Calculated properties

1. Si₂H₆* + Br* → SiH₃SiH₂* + HBr* on NbSi₂(101̄2) (Si termination, precovered with 6.5 Br per nm²), 1.53 nm² cell: r²SCAN+rVV10//rev-vdW-DF2 (remark: not checked against measurements; the surface itself rearranges; an adsorbed state may be short-lived; the layer rearranges into a higher form than its reference, and a lower one may exist) ΔE_rxn (species adsorbed separately) 0.27 eV
2. gas-phase silylation SiH(N(CH3)2)3 + Si2H6 → CH3N(CH3)SiH(SiH3)N(CH3)CH3 + SiH3N(CH3)2: PW6B95-D3(BJ)//ωB97X-D3(BJ) (remark: not checked against measurements) enthalpy barrier at 298 K with respect to the free reactants on the singlet potential energy surface 148.7 kJ/mol